At the r2SCAN meta-GGA level, Ta2Mn3Ir (P63/mmc) shows an incompressibility of 172 GPa.